DFT results

We ran DFT (r2SCAN) on oxygen vacancy near the a-Hf0.5Zr0.5O2/a-SiO2 interface (0.3 Å into the a-Hf0.5Zr0.5O2 from interface 1) (remark: one site in one model; a metastable level in HSE06; the same calculation in HSE06 missed its lab check) and found that its thermodynamic charge-state transition energy (+1/0) measured from the valence band top of amorphous Hf0.5Zr0.5O2 is 1.76 eV.